Simulation summary

With PBEsol, we obtain for a neutral Te-on-Se antisite in K2Sb2SeTe3 (space group P1) (32-atom cell) a calculated maximum bandgap in the neighbourhood of the Fermi energy of 0.794 eV and a calculated E_LUMO − E_HOMO of 0.794 eV.

With r2SCAN, we obtain for a neutral Sc vacancy in Sc3Zr3FeBi2 (space group No. 189) (27-atom cell, chemical potentials of the pure elements) a formation energy E_f of 1.75 eV.